crystal & symmetry & functional & remark & result \\
\hline
tetragonal NaGaSe$_2$ & I4/mcm, tetragonal & WC & - & directionally averaged hole effective mass (harmonic mean) 0.589 mₑ; maximum zone-centre phonon frequency ω$_{max}$ of the modelled cell 280.1 cm⁻¹ \\
monoclinic W$_2$MoS$_3$Se$_3$ & Cm, monoclinic & SCAN+rVV10 & - & directionally averaged hole effective mass (harmonic mean) 0.770 mₑ \\
tetragonal RbScO$_2$ & P4/nmm, tetragonal & GGA-PBEsol & - & directionally averaged hole effective mass (harmonic mean) 1.767 mₑ; Voigt–Reuss–Hill shear modulus 28.31 GPa; E$_{VRH}$ 74.01 GPa; stiffness matrix element C11 107.5 GPa; stiffness matrix element C12 69.80 GPa \\
monoclinic Lu$_4$S$_4$TeSe & C2/m, monoclinic & WC & doubtful & directionally averaged hole effective mass (harmonic mean) 0.618 mₑ \\